{"compound": "bare TiN(100)", "system": "ordered monolayer of the alkyne C20H38 (R-C≡CH → RCC* + ½ H2, R = octadecyl), 3.74 molecules per nm², 1 per cell", "method": "rev-vdW-DF2", "remark": "this kind of calculation missed its lab check; such changes were mostly too negative", "work function shift relative to the uncoated surface [eV]": 0.80}
{"compound": "clean copper (100) surface", "system": "ordered monolayer of the amine C6H7N (R-NH2 → RNH2*, R = phenyl), areal density 5.26 nm⁻², 2-molecule supercell", "method": "optB88-vdW on rev-vdW-DF2 geometries", "remark": "this kind of calculation missed its lab check; such changes were mostly too negative; noisy by about 0.05 eV; not every molecule is bonded to the surface", "work function shift relative to the uncoated surface [eV]": -1.54}
{"compound": "bare rutile SnO2(110)", "system": "ordered monolayer of the sulfonic acid C12H26O3S (R-SO3H → RSO3* + H*, R = dodecyl, H* on a surface anion), 4.66 molecules per nm², 2 per cell", "method": "r2SCAN+rVV10 on rev-vdW-DF2 geometries", "remark": "this kind of calculation missed its lab check; sensitive to the slab's thickness; such changes were mostly too negative; not every molecule is bonded to the surface", "work function shift ΔΦ on coating (vacuum-level step, excluding band bending) [eV]": -1.26}
{"compound": "clean platinum (111) surface", "system": "ordered monolayer of the amine C18H39N (R-NH2 → RNH2*, R = octadecyl), areal density 5 nm⁻², 1-molecule supercell", "method": "r2SCAN+rVV10 on rev-vdW-DF2 geometries", "remark": "this kind of calculation missed its lab check; such changes were mostly too negative", "work function shift relative to the uncoated surface [eV]": -3.75}